We ran ωB97M-V/SMD//B3LYP-D4 on hydrolysis of Si(OH)F$_{2}$–OSiH$_{3}$ (a cluster mimicking SiO$_{2}$) at the Si–O bond promoted by H$_{2}$SO$_{4}$(aq) (3 further explicit waters, etchant at 1 mol/L, its parts already together, associative path) (remark: this method missed its lab check) and found that its G(product complex) − G(separated reactants) at 25 °C is 35.8 kJ/mol. We ran r²SCAN on H_i point defect near the interface of a-Al$_{2}$O$_{3}$ on a-InGa$_{3}$Zn$_{2}$O$_{8}$ (4.1 Å into the amorphous Al2O3 from interface 2, bonded to 1 O at charge +1, bonded to 2 Al at charge -1, Fermi level at the VBM of amorphous InGa3Zn2O8, against H2 molecules) (remark: one site in one model; its depth differs with its charge; not checked against measurements) and found that its E^f (q = -1) is 3.42 eV. We ran GGA-PBEsol on Ba-doped tetragonal (P42/nmc) HfO$_{2}$ with Ba on 3.12% of cation sites and compensating vacancies on 1.56% of O sites (clamped to the polar phase's (001) plane at 0% biaxial strain, in its own lowest orientation, one quasi-random Hf31BaO63 cell) (remark: not checked against measurements; the tetragonal cell is distorted, and is tetragonal only on average) and found that its calculated E$_{g}$ (counting any defect levels) is 4.2 eV. We ran ωB97X-D3(BJ) on gaseous SiH2(vinyl) (name: dihydrido(vinyl)silicon) and found that its ZPE correction is 1.572 eV, its lowest harmonic wavenumber ν̃_min is 195 cm^-1 and its highest ν$_{harm}$ is 3228 cm^-1. When NbNiAs (Pnma) (r2SCAN structure, axes b < a < c) is calculated with r2SCAN + Boltzmann transport with a constant mean free path (remark: this method missed its lab check; the bands' parts of the mean Hall coefficient nearly cancel, so unequal scattering could change even its sign), the low-field Hall coefficient R$_{0}$ for H ∥ a at T = 295 K is 25.9 ×10⁻¹⁰ m³/C, the ordinary low-field Hall coefficient R$_{H}$ for B ∥ b at 295 K (negative for electrons) is 34.3 ×10⁻¹⁰ m³/C, the low-field ordinary Hall coefficient R$_{H}$ at 295 K for B ∥ c is -11.5 ×10⁻¹⁰ m³/C and the directional mean of the ordinary Hall coefficient for ω$_{cτ}$ ≪ 1 at 295 K (R$_{H}$ < 0 for electrons) is 16.2 ×10⁻¹⁰ m³/C. We ran HSE on a Si dangling-bond centre with three Si neighbours near the interface of SiO$_{2}$ and Si$_{0.75}$Ge$_{0.25}$(001) strained to Si (0.8 Å into the Si0.75Ge0.25 from interface 2, total charge -1, reaction: Si-H + H in a bond of the channel → bare Si + H2) (remark: one path at one site in one model; the bonds that change differ from those named; the reactants have a lower arrangement; this method missed its lab check) and found that its E$_{a}$,fwd is 0.88 eV. We ran harmonic transition-state theory on optB88-vdW//rev-vdW-DF2 on formation of cyclo[C(CH$_{2}$CH$_{3}$)CH$_{2}$CH$_{2}$CH$_{2}$CH$_{2}$CH$_{2}$]* and H* from cyclo[CH(CH$_{2}$CH$_{3}$)CH$_{2}$CH$_{2}$CH$_{2}$CH$_{2}$CH$_{2}$]* on the Mo(110) facet (remark: the same calculation in rev-vdW-DF2 missed its lab check on barriers) and found that its decadic logarithm of the forward rate coefficient in s⁻¹ at 200 °C is 2.1, its decadic logarithm of the forward rate coefficient in s⁻¹ at 300 °C is 3.9, its decadic logarithm of the forward rate coefficient in s⁻¹ at 400 °C is 5.1, its base-10 logarithm of the per-site reverse rate constant in s⁻¹ at 300 °C and unit coverages is 4.4 and its log₁₀ of the surface reaction probability per collision from the gas phase at 300 °C is -4.3. We ran r²SCAN on polar orthorhombic (Pca21) ZrO2 with Ce on 6.25% of the cation sites ((111) film at +2% biaxial strain, one quasi-random Zr30Ce2O64 cell) (remark: not checked against measurements) and found that its unit-cell parameter a is 5.353 Å, its b-axis lattice parameter is 5.143 Å and its cell parameter c is 5.158 Å. When H-passivated Si(111) slab, one H per top Si atom, with 1.7 HF per square nanometre adsorbed on it (1.15 nm² cell) is calculated with HSE06//r2SCAN+rVV10 (remark: a rebuilt layer, which a real surface needn't reach; r2SCAN+rVV10 missed its lab check on level shifts), the valence band maximum of the slab relative to vacuum is -5.47 eV and the LUMO level of the slab relative to vacuum is -3.67 eV. We ran r²SCAN on a hydroxyl's H at interstitial H (charge -1; with two electrons trapped on metals) in amorphous InZnO_x (In/Zn = 1/1) (remark: such values missed their lab check, which had only other elements; a learned potential made the glass; most sites may ionize in a larger cell; some sites aren't minima in HSE06; most sites include a lasting rearrangement of the glass; most sites are probably less stable than at charge +1) and found that its arithmetic mean of the ²H C_Q magnitudes at 16 sites is 0.227 MHz, its smallest ²H NMR quadrupolar coupling magnitude C_Q in a set of 16 sites is 0.132 MHz, its max abs(C_Q) for ²H over 16 sites is 0.292 MHz, its SD (1σ) of abs(C_Q) for ²H over 16 sites is 0.058 MHz, its arithmetic mean of the ²H C_Q magnitudes at the 6 sites where the O carrying the H is bound to 2 In and 1 Zn is 0.219 MHz and its size of the quadrupole coupling C_Q of ²H (mean over the 5 sites where its O is bonded to 3 In) is 0.254 MHz. We ran r2SCAN on HSE06 geometries on Ge on Ti's site in anatase TiO2 (I41/amd) (charge +1, spin 1/2, about Cs symmetry, nucleus: Ti with 6 O at 1.83 to 2.09 Å, 2.09 Å from the atom with the most spin) (remark: in a test radical the isotropic part was over 25% off the all-electron value) and found that its A$_{iso}$(⁴⁷Ti) is 4.17 MHz and its dipolar hyperfine constant T for ⁴⁷Ti (A∥ = a$_{iso}$ + 2T) is -0.21 MHz. We ran r2SCAN+rVV10 on an unsupported (110) nanosheet comprising 8 cationic layers of orthorhombic Pca21-HfO$_{2}$ (polar axis c, 2×1 cell, bare) (remark: not checked against measurements) and found that its γ$_{surf}$ (mean of both faces) is 2.1 J m-2, its ΔE$_{tot}$ w.r.t. the bulk P21/c phase is 635.0 meV per cation, its E(parent bulk) − E(monoclinic P21/c bulk) is 44.8 meV per cation and its vacuum-level difference ΔE$_{vac}$ between the two sides (absolute value) is 0.00 eV. When an isolated pair of neutral Ar and Lu atoms (lowest electronic state found, relative to the separate atoms) is calculated with scalar-relativistic MP2 (remark: not checked against measurements), the pair potential V(r) at r = 0.45 Å is 2415.8 eV, the pair potential V(r) at r = 0.5 Å is 1722.7 eV, the pair potential V(r) at r = 0.6 Å is 936.0 eV, the pair potential V(r) at r = 0.7 Å is 551.6 eV, the pair potential V(r) at r = 0.8 Å is 338.7 eV and the pair potential V(r) at r = 0.9 Å is 211.6 eV. We ran rev-vdW-DF2 on the band of the skeletal bend at Al bonded to six O (mixed with the Al-O stretch of OH bonded to two Al and Mo; Al-O stretch of O bonded to two Al and Mo; one mode per cell) at the reacting site after the step O-H* + O-MoF5* → (O)2MoF4* + HF (earlier: MoF6 binds at O-H and loses F as HF) on hydroxylated α-Al$_{2}$O$_{3}$(0001) with a bridging OH density of 15.3 nm⁻² (1.4 nm² cell) (remark: such values missed their lab check in r2SCAN+rVV10; the product may have lower forms; less sure, as it couples to atoms that were held) and found that its vibrational frequency in the harmonic approximation is 633 cm^-1. When the reaction Ir(MeCp)(chd)* → Ir(cyclo[C(CH2)CHCHCHCH])(chd)* + H* on Ir(111) precovered with 5.6 NH per nm² (1.61 nm² cell, chd: 1,3-cyclohexadiene) is calculated with r2SCAN+rVV10//rev-vdW-DF2 (remark: the same calculation in rev-vdW-DF2 missed its lab check on clean surfaces' barriers; the layer has a lower arrangement that the search missed; the barrier may be too high, as the path starts above the reactants' lowest state; the search may have missed a lower arrangement of the layer; it binds differently on the clean surface), the E$_{TS}$(covered) − E$_{TS}$(clean), both relative to the gas phase is 0.86 eV. We ran ωB97M-V/SMD//B3LYP-D4 with no outer waters on [Zn(HS)(H$_{2}$O)$_{4}$]⁺ in aqueous solution (distorted trigonal bipyramidal, singlet; ligand, in any protonation state: sulfide) and found that its partial charge on Zn from IAO population analysis is 1.49 e, its sum of IAO partial charges over the atoms of the HS ligand is -0.74 e, its mean IAO fragment charge per aquo ligand is 0.06 e and its IAO partial charge of the most positively charged hydrogen atom is 0.439 e. We ran r2SCAN-D4//ωB97X-D3(BJ) on gaseous Mg(OMe) (name: methoxomagnesium) (remark: not checked against measurements) and found that its IE_v is 7.51 eV, its adiabatic ionisation energy is 7.45 eV, its vertical first electron affinity is 0.98 eV, its electron affinity E(optimized neutral) − E(optimized anion) is 1.08 eV and its anion vertical electron detachment energy (VEDE) is 1.11 eV. We ran r²SCAN on m-phase ZrO$_{2}$ (P21/c) with a germanium content of 6.25% of all cations (stress-free, one quasi-random Zr30Ge2O64 cell) (remark: not checked against measurements) and found that its total energy relative to the ferroelectric orthorhombic phase (Pca21) is -42.4 meV per formula unit. When tantalum substituting for silicon (Ta$_\text{Si}$) in beta-Si$_{3}$N$_{4}$ (charge +1) is calculated with GGA-PBEsol (remark: its small supercell probably lowers the symmetry), the minimum principal value of the onsite force-constant tensor Φ$_{ii}$ of the tantalum atom is 34.2 eV/Å², the on-site force constant of Ta along the intermediate principal axis is 43.3 eV/Å² and the Ta self-force constant along the stiffest principal axis is 51.4 eV/Å². We ran r2SCAN+rVV10 on wurtzite-structure GaN with 16.7% of its cation sites occupied by Y ((0001) film at 0% biaxial strain, one quasi-random Ga40Y8N48 cell, single domain) (remark: this method missed its lab check) and found that its d$_{33}$,eff of a clamped film along the film normal is 4.80 pm/V. We ran r2SCAN+rVV10 on Gd-doped tetragonal (P42/nmc) Hf$_{0.5}$Zr$_{0.5}$O$_{2}$ with Gd on 6.25% of cation sites and compensating vacancies on 1.56% of O sites (stress-free, one quasi-random Hf15Zr15Gd2O63 cell) (remark: this method missed its lab check) and found that its total energy relative to the ferroelectric orthorhombic phase (Pca21) is 15.6 meV per formula unit. When Ru_Mo at the (112)[1$\bar{1}$0] symmetric tilt grain boundary in C11b MoSi$_{2}$ (one solute atom per 0.82 nm²) is calculated with RPBE (remark: not checked against measurements), the solute-induced change in the work of separation per solute atom in the Rice-Wang model, lowest-energy site on either fracture surface (negative = embrittling) is -0.91 eV. We ran r2SCAN+rVV10 on Al-doped tetragonal (P42/nmc) Hf$_{0.5}$Zr$_{0.5}$O$_{2}$ with Al on 6.25% of cation sites and compensating vacancies on 1.56% of O sites (clamped to the polar phase's (001) plane at -3% biaxial strain, in its own lowest orientation, one quasi-random Hf15Zr15Al2O63 cell) (remark: the tetragonal cell is distorted, and is tetragonal only on average) and found that its volume per cation site is 32.48 Å3 and its mean biaxial stress (tension positive) is -9.0 GPa. We ran harmonic transition-state theory on RPBE//rev-vdW-DF2 on the reaction Si2* → 2 Si* on Si-terminated C54-TiSi2(111) (remark: the saddle has no imaginary mode on a rigid slab; the surface itself rearranges) and found that its decadic logarithm of the forward rate coefficient in s⁻¹ at 200 °C is 7.4, its decadic logarithm of the forward rate coefficient in s⁻¹ at 300 °C is 8.3 and its decadic logarithm of the forward rate coefficient in s⁻¹ at 400 °C is 9.0. We ran r²SCAN on Pt on Mg's site in MgO (Fm-3m) (remark: the spin is unsure) and found that its m$_{loc}$(Pt), q = 0, PAW-sphere projection is 1.32 μ_B and its m$_{loc}$(Pt), q = -1, PAW-sphere projection is 0.74 μ_B. We ran r2SCAN+rVV10 on the band of the umbrella of CH3 bonded to N (mixed with the antisymmetric deformation of CH3 bonded to N; 7 modes per cell) at the reacting site after the step Si-H* + Hf(NMe2)4 → Si-Hf(NMe2)3* + HNMe2 on H-saturated Si$_{0.5}$Ge$_{0.5}$(100)-(2×1) with one H per dimerized surface atom (1.2 nm² cell) (remark: not checked against measurements; this method's intensities are noisy on Si and Ge, and weak ones by twofold or more; one random arrangement of the alloy; the product may have lower forms) and found that its absolute IR intensity A per cell (E-field perpendicular to the surface) is 6.3 km/mol. We ran r2SCAN + Kubo-Greenwood on PBEsol geometries on randomly placed Cl atoms on N sites in Mo2N (I41/amd) (6.2 per 100 lattice sites, or 19% of the N sites, atoms at rest, averaged over directions) (remark: not checked against measurements; the perfect host distorts too; even the perfect host changes shape in PBEsol, so it may not keep this structure; a cell changed shape, which a film might not allow; not fully relaxed) and found that its residual (zero-temperature) resistivity is 121 μΩ-cm and its concentration-normalised residual resistivity of the defects is 19 μΩ cm per % of sites. We ran r2SCAN + SOC + Boltzmann transport with a constant mean free path on TaPt$_{3}$ (Pmmn) (r2SCAN structure, axes a < c < b) (remark: not checked against measurements) and found that its transverse ordinary magnetoresistance Δρ/ρ$_{0}$ (three-axis mean, B × mean free path = 100 T·nm) is 1.2 %, its transverse ordinary magnetoresistance Δρ/ρ$_{0}$ (three-axis mean, B × mean free path = 1000 T·nm) is 33 %, its longitudinal Lorentz-force magnetoresistance Δρ/ρ$_{0}$ (three-axis mean, B × mean free path = 100 T nm) is 0.31 % and its longitudinal Lorentz-force magnetoresistance Δρ/ρ$_{0}$ (three-axis mean, B × mean free path = 1000 T nm) is 7.2 %. When the gas-phase dissociative electron attachment e⁻ + TeH(NHMe) → TeH + NHMe⁻ is calculated with PBE0-D3(BJ)//ωB97X-D3(BJ) (remark: not checked against measurements), the minimum energy thermochemically required for the reaction at 0 K is 1.55 eV. We ran LC-ωPBE-D3(BJ)/SMD//B3LYP-D4 on the aqueous cleavage of the Si-Si bond of Si(OH)-Si at a corner of a ten-atom cage cut from silicon and capped with H, as on a (111) face (a cluster model of silicon) by water (3 further explicit waters, in pure water, an alternative to the lowest path found, direct path with no adduct) (remark: this method missed its lab check) and found that its Gibbs free energy barrier at 25 °C (largest rise from the reactants or any preceding minimum) is 122.5 kJ/mol. When an In atom (neighbours O at 2.13, 2.16, 2.26, 2.41 and 2.44 Å; H at 1.89 Å; nearest metal In at 3.25 Å; 1.89 Å from the defect) at interstitial H (charge -1; as H on metal; nearest metals In at 1.9 Å, In at 2.0 Å, Zn at 2.5 Å, Ga at 2.7 Å and Zn at 3.1 Å) in amorphous In-Ga-Zn-O (In:Ga:Zn = 2:2:1) is calculated with LAK ΔSCF on r2SCAN geometries (remark: not checked against measurements; a learned potential made the glass; usually not the lowest form at this charge; includes a lasting rearrangement of the glass; without the cell's charged background, about 0.2 eV higher per unit of positive charge), the In 3d core-level binding energy shift relative to the In average in the defect-free film is 0.45 eV. We ran r2SCAN+rVV10 on one HF molecule in amorphous hydrogenated silicon carbide (a-SiC:H) containing 42 at.% hydrogen (Si$_{40}$C$_{44}$H$_{60}$ model) (at one cell's bottleneck, centred 1.13 Å from the nearest atom of the undisturbed glass, closest contact H to H 1.68 Å, at the transition state) (remark: the glass is a bond-switching model) and found that its highest harmonic normal-mode frequency of the gas species with the glass network fixed is 3700 cm^-1, its 2nd highest harmonic normal-mode frequency of the gas species with the glass network fixed is 450 cm^-1, its harmonic vibrational frequency of the guest's 3rd highest mode with the glass atoms frozen is 380 cm^-1, its 4th highest harmonic vibrational wavenumber of the guest in the rigid glass is 260 cm^-1 and its 5th highest harmonic vibrational wavenumber of the guest in the rigid glass is 230 cm^-1.